DFT results

## interstitial O near the interface of HfO2/SiO2 on Si0.75Ge0.25(001) strained to Si, 0.9 Å into the amorphous SiO2 from interface 1, the upper (001) face of Si0.75Ge0.25 against SiO2, bonded to 2 Si at charge 0, bonded to 2 Si at charge -2
HSE06 hybrid DFT results
remark: one site in one model; shallow levels aren't counted; the defect moves or rebonds away from this site; its depth differs with its charge
stable charge from the valence band maximum to the conduction band minimum of Si$_{0.75}$Ge$_{0.25}$: -2 e

## Si dangling bond (backed by three Si) with N in place of the Si near the interface of SiO2 on Si0.75Ge0.25(001) strained to Si, z = 0.8 Å into Si$_{0.75}$Ge$_{0.25}$, with z = 0 at interface 2
TASK results
remark: one site in one model; shallow levels aren't counted
stable charge from the valence band maximum to the conduction band minimum of Si$_{0.75}$Ge$_{0.25}$: 0.00 e